Task: estimate the B3LYP-D4/C-PCM with 12 explicit outer waters result for [Zn(C$_{3}$H$_{3}$O$_{4}$)(H$_{2}$O)$_{5}$]⁺(aq) (octahedral, singlet, ligand bound by 1 carboxyl O, protonated at carboxyl O; ligand, in any protonation state: malonate).
Answer: mean bond length from Zn to the ligand's carboxyl O 2.118 Å, mean bond length from Zn to water 2.146 Å, number of hydrogen bonds donated to the outer waters 8 and number of hydrogen bonds accepted from the outer waters 8

Q: What does PBEsol + Landauer transport give for C replacing Si at a (011) twin boundary in NiSi (MnP-type) (solute coverage 3.01 atoms/nm²) (remark: the same calculation in r2SCAN missed its lab check on pure metals' clean boundaries; may not be converged)?
A: The specific resistance added to the clean boundary's is 0.080 fΩ m², the specific resistance is 1.86 fΩ m², the mean electron reflection probability is 51.5 % and the Landauer conductance per area is 0.2766 ×10¹⁵ S/m².

Q: What does PW6B95-D3(BJ)//ωB97X-D3(BJ) give for the gas-phase abstraction Ru(C6H6)(chd) + H → Ru(cyclo[CH2CHCHCHCHCH])(C6H6) + H2 (chd: 1,3-cyclohexadiene) (remark: the same calculation in ωB97M-V missed its lab check on transition metals' reaction enthalpies)?
A: The reaction enthalpy at 298 K is -84.4 kJ/mol.

Task: estimate the DFT (r2SCAN) result for O$_{2}$ as a molecular interstitial in an amorphous oxide with cation composition In:Zn = 1:1 (site by a void, relaxed structure for q = 0: triplet O$_{2}$, zero metal coordination on each O) (remark: a learned potential made the glass; not checked against measurements, and a related check on crystals missed; one site in one model; in a larger cell the conduction band may take its electrons).
Answer: effective correlation energy U 0.37 eV

Q: What does rev-vdW-DF2 give for the reaction CH2* + O* → CH* + OH* on Ni(111)?
A: The C-H distance in the transition state (breaking bond) is 1.42 Å, the H-O distance in the transition state (forming bond) is 1.33 Å, the magnitude of the transition state's imaginary frequency (rigid slab) is 1570 cm-1, the net Bader charge on the adsorbate in the transition state is -1.08 e and the zero-point correction to the forward barrier is -0.12 eV.

Task: estimate the rev-vdW-DF2 result for monolayer H-MoSTe (Te–Mo–S, Te side down) stacked on monolayer WSe$_{2}$ in the AbA CbC configuration (registry given bottom first, anions in caps, strained to a shared lattice constant a) (remark: not checked against measurements).
Answer: electrostatic potential step (vacuum above minus below) -1343.0 mV, interlayer shear mode of rigid layers 8.2 cm-1 and interlayer breathing mode of rigid layers 24.7 cm-1

Task: estimate the CCSD(T)//ωB97X-D3(BJ) result for the gas-phase dissociative ionization e⁻ + 1-C4H8 → C2H5 + C2H3⁺ + 2 e⁻ (parent molecule: 1-butene).
Answer: thermochemical threshold energy at 0 K 12.84 eV

Q: What does rev-vdW-DF2//r2SCAN+rVV10 give for the reaction Hf(CO)* + CO(g) → Hf(CO)2* at a top Hf atom (originally bonded to 5 F and 1 O) on amorphous HfO2 with 6.7 F per nm² (1.19 nm² cell) (remark: not checked against measurements; a state may be metastable; one patch of a glass that a learned potential made; the surface is metastable, as it has a lower form)?
A: The reaction energy of the ligand's uptake is 0.12 eV.

Task: estimate the r2SCAN+rVV10 result for the reaction SiH3CH3(g) → SiH2CH3* + H* (dissociative adsorption) at the two atoms of one dimer (bare Si and bare Si) on clean Si$_{0.5}$Ge$_{0.5}$(001)-(2×1) surface, pseudomorphically strained to Si (−2.0% strain) (A = 2.36 nm² per surface cell) (remark: one random arrangement of the alloy).
Answer: zero-point correction to the activation barrier (from the adsorbed state) -0.02 eV, zero-point correction to the transition-state energy (relative to the separated reactants) 0.01 eV, zero-point correction to the adsorption energy before reaction 0.03 eV and zero-point correction to the reaction energy (from the separated reactants to the product) 0.04 eV

Task: estimate the HSE06 ΔSCF on r2SCAN+rVV10 geometries result for a Cl atom (in ClH2Si; bonded to Si) of reacted SiH2Cl2 (split into ClH4NSi (with NH2 from the slab, with no bond to the surface) and Cl (on Si)) on Si(100)(2×1) with 0.5 ML NH$_{2}$ and 0.5 ML H paired on each dimer, with NH$_{2}$ confined to one side of the row (coverage 0.85 × 10¹⁴ cm⁻²) (remark: not checked against measurements; other products may be lower).
Answer: core-level Cl 2p3/2 binding-energy shift (relative to Cl bonded to Si in gaseous SiH2Cl2) -2.49 eV

Q: What does hybrid DFT (HSE06) give for a silicon antisite on the hafnium site in hafnon (hafnium(IV) silicate) (charge -1, spin 1/2, about C1 symmetry, nucleus: O with 1 Si at 1.61 Å and 1 Hf at 2.02 Å, 2.52 Å from the atom with the most spin)?
A: The isotropic ¹⁷O hyperfine coupling a is -21.4 MHz, the axial ¹⁷O hyperfine coupling b (A∥ = a + 2b) is -4.70 MHz, the quadrupole coupling eQVzz/h of ¹⁷O is -3.39 MHz, the field-gradient asymmetry η is 0.33, the net spin on the atom (in its Voronoi cell) is 0.035 electrons and the net s spin on the atom (in its PAW sphere) is 0.002 electrons.

Task: estimate the r2SCAN+rVV10 result for the reaction Si-O + H2 → Si-H + H-O of one molecule with one Si-O bond in organosilicate glass (SiCOH) with one methyl group to each Si (modelled as Si22C22O33H66) (at one 1.64 Å bond picked as typical, with the attacked Si bonded to 2 O and 2 C, and the leaving O to 2 Si at an angle of 149° to the bond) (remark: this method missed its lab check on reaction energies; the glass is a bond-switching model).
Answer: reaction energy (from the free gas and the empty glass, negative if favourable) 1.18 eV

Q: What does DFT (r2SCAN) give for F at the coincidence interface of Ir(111) with Ta-terminated WC-type TaN(0001) (one solute atom per 1.02 nm², matched at 16:13 surface cells, rotated by 13.9°, TaN strained by 2.7% and 2.7%) (remark: this method missed its lab check; an idealized interface, with no sites tried inside the TaN; the host has moments that may be an artifact; the conductor would break within itself first)?
A: The Rice-Wang change in the work of separation per solute atom (negative if embrittling) (solute on the Ir fracture surface) is -0.10 eV and the change in the work of separation per area (solute on the Ir fracture surface) is -0.02 J/m².

Q: What does scalar-relativistic r2SCAN give for an isolated pair of neutral O and Os atoms (lowest electronic state found, spin-unrestricted)?
A: The expectation value of S² (0.5 Å apart) is 2.01, the expectation value of S² (0.6 Å apart) is 2.01, the expectation value of S² (0.7 Å apart) is 0.00, the expectation value of S² (0.8 Å apart) is 0.00, the expectation value of S² (0.9 Å apart) is 0.00 and the expectation value of S² (1 Å apart) is 0.00.

Q: What does DFT (r2SCAN) give for an O atom (bonded to 2 In and 2 Ga; 2.95 Å from the defect) at an O vacancy (charge +2; the missing O was bonded to 2 In, 1 Ga and 1 Zn; nearest metals Ga at 2.2 Å, Zn at 2.4 Å, In at 2.4 Å, In at 3.0 Å and Zn at 3.4 Å) in InGaZnO$_{4}$ (amorphous) (remark: not checked against measurements; a learned potential made the glass; without the cell's charged background, about 0.2 eV higher per unit of positive charge; with the core hole its sign may differ)?
A: The initial-state O 1s binding-energy shift (relative to its element's mean in the defect-free film) is 0.02 eV and the initial-state O 1s binding-energy shift (relative to the same atom without the defect) is 0.01 eV.

Q: What does B2GP-PLYP-D3(BJ)//ωB97X-D3(BJ) give for the gas-phase dissociation GaMe(NCO) → GaMe + NCO (remark: not checked against measurements)?
A: The bond dissociation energy at 0 K is 3.04 eV.

Task: estimate the transition-state theory on HSE06-D3(BJ)//r2SCAN+rVV10 result for the reaction MoOCl3* + H2 → MoHOCl2* + HCl on amorphous Al$_{2}$O$_{3}$ with 7.2 OH nm⁻² after the reaction O-H* + MoOCl$_{4}$ → O-MoOCl$_{3}$* + HCl (surface cell area 1.11 nm², p = 10 Pa) (remark: not checked against measurements; one patch of a glass that a learned potential made; the slab has a lower form).
Answer: Arrhenius activation energy of the reaction from the adsorbed state (250 °C) 1.08 eV, log10 of the rate constant of the reaction from the adsorbed state in s⁻¹ (250 °C) 0.7, log10 of the reverse rate constant in s⁻¹ (250 °C) 8.2, Arrhenius activation energy of desorption of the gaseous product (250 °C) 0.27 eV, log10 of the rate constant of desorption of the gaseous product in s⁻¹ (250 °C) 12.8 and log10 of the reaction probability per collision (250 °C) -12.5

Q: What does PBE0-D3(BJ)//ωB97X-D3(BJ) give for the gas-phase dissociative electron attachment e⁻ + CuH(vtms) → Cu(vtms)⁻ (as loosely held pieces) + H (vtms: vinyltrimethylsilane) (remark: not checked against measurements)?
A: The thermochemical threshold energy at 0 K is 2.44 eV.

Task: estimate the r2SCAN+rVV10//rev-vdW-DF2 result for the reaction SiH2OC(CH3)(CHC(CH3)(O))* → SiHOC(CH3)(CHC(CH3)(O))* + H* on Si-terminated CoSi2(111) (remark: not checked against measurements).
Answer: reaction energy (each species adsorbed separately) -0.41 eV

Q: What does HSE06 (partly with r2SCAN force constants) + T-matrix and Boltzmann transport give for aluminum substituting for gallium in zinc-blende gallium monophosphide (F$\bar{4}$3m, no. 216) (neutral defects at 1e20 cm⁻³) (remark: the same calculation in r2SCAN missed its lab check)?
A: The lattice thermal conductivity at 300 K (with only the defect's mass change) is 84.1 W/(m K) and the lattice thermal conductivity at 300 K (with only the defect's force-constant change) is 112 W/(m K).

Task: estimate the r2SCAN-D4//PBE0-D3(BJ) result for the gas-phase reaction InCl3(PMe3) → InCl3 + PMe3 (remark: this method missed its lab check).
Answer: bond dissociation enthalpy at 298 K 146.1 kJ/mol

Q: What does r2SCAN with semicore states give for an O atom (bonded to 1 Ga and 3 Zn at 1.87 to 2.25 Å) in non-crystalline In–Ga–Zn oxide with [In]:[Ga]:[Zn] = 1:3:6 (melt-quench model no. 2, without defects) (remark: such values missed their lab check; a learned potential made the glass)?
A: The quadrupole coupling C_Q of ¹⁷O is 3.43 MHz.

Q: What does ωB97M-V//ωB97X-D3(BJ) give for gaseous PH(tBu) (name: (tert-butyl)hydridophosphorus)?
A: The change in the cation's energy on relaxing from the neutral's geometry (the cation is rearranged) is -1.72 eV and the change in the anion's energy on relaxing from the neutral's geometry is -0.05 eV.

Q: What does DFT (r2SCAN) give for a carbon antisite on the silicon site paired with titanium substituting for silicon in 4H-carborundum (4H polytype, charge 0, C1 symmetry, atom: the defect's C, with 4 C as neighbours) (remark: the defect has a further local mode, which wasn't calculated)?
A: The single-atom (Einstein) wavenumber (stiffest axis, with all other atoms held) is 721 cm-1, the single-atom (Einstein) wavenumber (middle axis, with all other atoms held) is 678 cm-1 and the single-atom (Einstein) wavenumber (softest axis, with all other atoms held) is 673 cm-1.